- ordered Sn0.4Si0.6 (Cm), on the lattice of Ge2Si3: r2SCAN+rVV10 density of states within about 0.2 eV of the Fermi level 0.070 states/eV per atom
- Ga6PAs2Sb3 (P3m1): DFT-PBEsol elastic constant C44 32.06 GPa, Poisson's ratio (Hill average) 0.256, Vickers hardness (empirical estimate) 5.249 GPa, longitudinal speed of sound in a polycrystal 4.470 km/s, transverse speed of sound in a polycrystal 2.558 km/s, elastic Debye temperature 288.9 K
- InGaAl2Sb4 (C2/m): OFR2 (remark: doubtful: it includes the strain energy of another functional's geometry) formation energy 0.01 eV per atom
- SrCu2Ag3 (R3m): DFT-r2SCAN (remark: doubtful: the cell and its end members may not have kept one structure) energy of mixing from SrAg5 and SrCu5 in the F-43m structure 91.43 meV/atom
- SrAgRhH6 (F-43m): DFT-HSE06 calculated smallest direct gap 4.664 eV
- I2Br (C2): HSE06+D3 (remark: doubtful: it relaxed to a cell whose proportions differ from the given one's by over 8%) lowest optical phonon at the zone centre (negative if imaginary) 19.46 cm⁻¹
- SrScSn (P4/nmm): DFT-PBEsol density of states within about 0.2 eV of the Fermi level 1.365 states/eV per atom, shear modulus (Hill average) 20.94 GPa, Young's modulus (Hill average) 53.58 GPa, elastic constant C11 75.52 GPa, elastic constant C12 11.75 GPa, elastic constant C13 33.25 GPa
- GaAl3BAs5 (R3m), -1.5% biaxial strain in the (0001) plane: DFT-PBEsol (remark: without LO-TO splitting) highest zone-center phonon 625 cm⁻¹
- Hf3Rh2Pt (P4/mmm): DFT-r2SCAN (remark: doubtful) volume 17.6 Å³ per atom
- UCdNAs (R-3m): PET-OMat-S (machine-learned potential) (remark: without LO-TO splitting) highest zone-center phonon 453 cm⁻¹
- KNaAl2Si2 (P4mm): PET-OMat-S (machine-learned potential) lowest optical phonon at the zone centre (negative if imaginary) 86.41 cm⁻¹
- Mg3BN3 (P63/mmc), -2% biaxial strain in the (0001) plane: DFT-PBEsol (remark: without LO-TO splitting) highest zone-center phonon 1829 cm⁻¹
- RaSnF6 (R-3), at 12 GPa: DFT-r2SCAN lowest optical phonon at the zone centre (negative if imaginary) 120.4 cm⁻¹, mean electronic relative permittivity 2.531, long-wavelength refractive index (mean over directions) 1.591, birefringence (extraordinary less ordinary index) 0.029
- ScZrBi (P4/nmm): MACE-MPA-0 (machine-learned potential) elastic constant C44 19.24 GPa, Poisson's ratio (Hill average) 0.350
- NiAl7 (Fm-3m): rSCAN volume 14.8 Å³ per atom
- LiSc2NbO6 (R3), +3% biaxial strain in the (0001) plane: DFT-r2SCAN (remark: without LO-TO splitting) highest zone-center phonon 708 cm⁻¹